DFT results

RbLiZnTeS in C2221
functional: rSCAN
remark: doubtful: it includes the strain energy of another functional's geometry
formation energy: -1.13 eV per atom

Ra2LaOsO6 in Fm-3m, No. 225
functional: TM
remark: not the ground state; doubtful: it includes the strain energy of another functional's geometry
formation energy: -2.47 eV per atom

Sc8Ag4LiMg2Cu in Imm2, No. 44
functional: DFT (r2SCAN)
formation energy: -0.16 eV per atom

Cs2TiF4Cl2 in C2/m
functional: DFT (r2SCAN)
remark: doubtful: it includes the strain energy of another functional's geometry
formation energy: -3.06 eV per atom

Mg2La3Ag in P4/mmm, No. 123
functional: DFT (LDA)
remark: doubtful: it includes the strain energy of another functional's geometry
formation energy: -0.09 eV per atom

BaYPt2P2 in P-3m1
functional: WC
remark: doubtful: it includes the strain energy of another functional's geometry
formation energy: -1.28 eV per atom

YScIrZn in F-43m
functional: optB88-vdW
remark: doubtful: it includes the strain energy of another functional's geometry
formation energy: -0.72 eV per atom

Mg2Hg2Zn3S7 in Cm, No. 8
functional: DFT (r2SCAN)
formation energy: -0.94 eV per atom

Sn2TiSe6 in P-31m
functional: MACE-MPA-0 (machine-learned potential)
remark: doubtful: it includes the strain energy of another functional's geometry
formation energy: -0.55 eV per atom

MoP in Pnma, No. 62
functional: optPBE-vdW
formation energy: -0.53 eV per atom

PtAg2Cu3 in Pmmm, No. 47
functional: DFT (r2SCAN)
formation energy: 0.07 eV per atom

Ba2GaSn6 in Fm-3m, No. 225
functional: r2SCAN+SOC
remark: doubtful: it includes the strain energy of another functional's geometry
formation energy: -0.35 eV per atom

Ru2IrRhCo5Pt in Cm
functional: DFT (PBEsol)
formation energy: 0.10 eV per atom

Be3HgTe2S2 in Cmm2
functional: WC
formation energy: -0.46 eV per atom

Cd3Zn4SSe6 in Cm, No. 8
functional: r2SCAN+D4
formation energy: -0.80 eV per atom

Fe2Si in P4/mmm, No. 123
functional: DFT (r2SCAN)
remark: doubtful: it includes the strain energy of another functional's geometry
formation energy: -0.15 eV per atom
lab value: Fe2Si (phase not stated): formation enthalpy -77.9 kJ/mol, or -0.269 eV/atom